* NiSi2 in Fm-3m, vacancy-mediated migration of Ir, starting from Ir_Si + V_Si, lowest-energy pair with Ir moved to the Ni site: optB86b-vdW on r2SCAN geometries (remark: not checked against measurements; may not be converged with the cell's size; the host rearranges differently round the pair and the lone vacancy) solute-vacancy binding energy (positive if they attract) -0.07 eV
* hydrogen-passivated Si(100)-2×1 surface with one hydrogen atom on each dimer atom, etch step (*Si)2SiI2 + HI(g) → (*Si)SiI3 + *SiH (HI breaking the Si-Si back bond; once the site has reacted with 1 HI), cell area 1.18 nm²: HSE06-D3(BJ)//r2SCAN+rVV10 (remark: not checked against measurements) adsorption energy before reaction (negative if bound) -0.29 eV, reaction energy (from the separated reactants to the product) -0.57 eV
* HfO2, knocked-on hafnium atom, monoclinic baddeleyite, a < b < c, β = 99°, bonded to 7 O, 192-atom supercell at 0 K, recoil about 3° off a bond axis, pointing towards that neighbour, 3° from pointing at a bonded neighbour, 112° from the c axis, impact parameter 0.2 Å to the O atom 2.0 Å ahead, single trajectory at 51.4 eV recoil energy: RPBE on r2SCAN geometries (remark: not checked against measurements) energy stored in the relaxed damage 13.09 eV
* elementary step Ta(CH3O)(NH2)(ad) → Ta(CH3O)(ad) + NH2(ad) on ε-TaN(10-11) terminated by N atoms: rev-vdW-DF2 (remark: this method missed its lab check) activation barrier from the adsorbed reactant 0.68 eV
* InP, Se_P-Be_In, lowest-energy configuration for each charge state: DD-r2SCAN lowest principal value of the elastic dipole (positive if it expands the crystal) (charge 0) -8.2 eV, middle principal value of the elastic dipole (positive if it expands the crystal) (charge 0) -8.2 eV, highest principal value of the elastic dipole (positive if it expands the crystal) (charge 0) -6.4 eV
* amorphous Ga-Zn oxide (Ga:Zn = 2:1), Zn atom (bonded to 4 O; 3.49 Å from the defect) at an O vacancy holding two H (charge 0; as two H on metals; the missing O was bonded to 3 Ga; nearest metals Ga at 1.8 Å, Ga at 2.1 Å, Ga at 2.2 Å, Zn at 3.4 Å and Ga at 3.5 Å): r²SCAN (remark: not checked against measurements; a learned potential made the glass; with the core hole its sign may differ) initial-state Zn 1s binding-energy shift (relative to its element's mean in the defect-free film) -0.22 eV, initial-state Zn 1s binding-energy shift (relative to the same atom without the defect) -0.01 eV
* POF3* → PF3* + O* on Rh(100): RPBE//rev-vdW-DF2 energy of the transition state relative to the gas-phase reactant 0.34 eV
* otherwise clean Si0.25Ge0.75(001)-2×1, band of the bend of SiH bonded to two Ge and Si (the higher in wavenumber of 2 such; one mode per cell) at the reacting site before the step Cl* + H* → HCl(g) (at neighbouring atoms of two dimers in one row (Si-Cl and Si-H)), 2.5 nm² surface cell: PBEsol (remark: not checked against measurements; rough, from few k-points) infrared intensity (per cell, summed over both in-plane directions) 760 km/mol
* regular Si–O bond near the interface between amorphous SiO2 and amorphous Al2O3 on top of it, 0.4 Å into the amorphous Al2O3 from interface 1, total charge 0, reaction: Si-O + H2 → Si-H + H-O: r2SCAN+rVV10 (remark: one path at one site in one model; more than one step, with one saddle converged; not checked against measurements) forward barrier 3.03 eV, reverse barrier 2.18 eV
* m-ZrO2, Si_Zr-C_O, charge +1, spin 1/2, on the O site with 4 Zr at a mean 2.21 Å, about C1 symmetry, nucleus: O with 1 C at 1.43 Å and 3 Zr at 2.14 to 2.41 Å, 1.43 Å from the atom with the most spin: HSE06 (remark: this charge is never the stable one) principal ¹⁷O hyperfine value (smallest in size) 4.41 MHz, principal ¹⁷O hyperfine value (middle in size) 6.81 MHz, principal ¹⁷O hyperfine value (largest in size) -53.5 MHz, core-polarization part of the isotropic ¹⁷O hyperfine coupling 15.3 MHz
* cubic Y2O3 in Ia-3, Fe_Y, charge +2, spin 3/2, on the Y site with 6 O at a mean 2.28 Å, about S6 symmetry, nucleus: O with 1 Fe at 1.94 Å and 3 Y at 2.39 to 2.42 Å, 1.94 Å from the atom with the most spin, mean of 6 alike: PBEsol on HSE06 geometries isotropic ¹⁷O hyperfine coupling a -2.27 MHz, axial ¹⁷O hyperfine coupling b (A∥ = a + 2b) 4.62 MHz, quadrupole coupling eQVzz/h of ¹⁷O -5.65 MHz, net spin on the atom (in its Voronoi cell) 0.062 electrons
* O-loss step HCO* → CH* + O* on the ScSi(010) slab (Sc/Si-terminated, bulk cell edges c < a < b): optB88-vdW//rev-vdW-DF2 (remark: not checked against measurements) reaction energy (each species adsorbed separately) -0.99 eV